DFT results

crystal, symmetry, system, functional, result
(110)-oriented CaZrIr2 surface, "P4/mmm, tetragonal", 9.1 Å thick film, DFT (LDA), computed VBM–CBM gap 0.00 eV
(10-11)-oriented SrMn2F6 surface, "P-31m, trigonal", 7.0 Å thick film, DFT-HSE06, computed VBM–CBM gap 4.50 eV
TaRuCu3Pt, "R3m, rhombohedral", -, MACE-MPA-0 (machine-learned potential), enthalpy of formation -0.07 eV/atom
TiTaW2, "F-43m, cubic", "neutral W-site vacancy (next to 4 Ti and 4 W), 32 atoms per supercell", DFT-r2SCAN, mean density of states in a window of roughly ±0.4 eV centred on E_F 1.067 states/eV per atom